r²SCAN+rVV10 on rev-vdW-DF2 geometries run on adsorbate-free α-Al2O3(0001), ordered monolayer of the phosphonic acid C11H26NO3P (R-PO(OH)2 → RPO3H* + H*, R = 11-aminoundecyl, H* on a surface anion), grafting density 5.11 molecules/nm², 1 per simulation cell (remark: not checked against measurements; protons moved, so the layer isn't quite the equation's product; includes a rearrangement of the surface) finished: reaction energy per molecule (from the uncoated surface and the gas, negative if favourable) = -4.67 eV
DFT-r2SCAN run on monoclinic hafnium dioxide [P2_1/c, monoclinic], silicon–vacancy complex (Si_Hf–V_O), O site with 3 Hf ligands, mean bond length 2.08 Å, net spin moment 0 μB when the charge is -2 and 1 μB when it is -3, metastable geometry at charge -2 (remark: it has rearranged away from the named sites; one charge is never the lowest (negative U); from an extrapolated curve; such barriers missed their lab check, and real ones can be far lower) finished: Marcus capture barrier (electron capture at charge -2) = 0.11 eV
DFT-HSE06 run on tetragonal zinc orthostannate (Zn2SnO4) [P4_122, tetragonal], beryllium dopant on a zinc site, lattice site of multiplicity 4 and Wyckoff letter a, bonded to 6 O, bond lengths averaging 2.13 Å (remark: a charge may not be stable; the carriers may be the host's own; the host's gap may be too narrow) finished: transition level above valence band (+2/+1) = 0.38 eV, transition level below conduction band (+2/+1) = 2.93 eV
LAK with a full core hole on r²SCAN geometries run on amorphous In-Zn-O with In:Zn = 5:1, O atom (neighbours Zn at 2.02 Å (which has 4 O), In at 2.09 Å (6 O), In at 2.21 Å (6 O), In at 2.29 Å (6 O)), pristine, quenched model 6, 1 eV broadening, energies calibrated against the measured ZnO peak (remark: not checked against measurements; a learned potential made the glass) finished: peak cross-section of the O K-edge absorption (1st of 2 peaks) = 1.09 Mb, peak cross-section of the O K-edge absorption (2nd of 2 peaks) = 0.93 Mb